Computed values

Crystal & Space group & System & Functional & Remark & Result \\
\hline
HfSiO$_4$ & I4$_1$/amd & Au on the Hf site (AuHf) & G0W0@r²SCAN + r²SCAN relaxation energies & spin-orbit coupling matters here, and is left out; less sure for a partly filled d or f shell; the host's gap may be too narrow; a doubtful quasiparticle; not converged with the cell's size; not checked against measurements & transition level above valence band (0/-1) 1.86 eV \\
wurtzite ZnO & P63mc & Se on O's site, net spin 0 μB at charge +2 and 1 μB at charge +1 & DD-r²SCAN & - & transition level above valence band (+2/+1) 0.58 eV; transition level below conduction band (+2/+1) 2.77 eV \\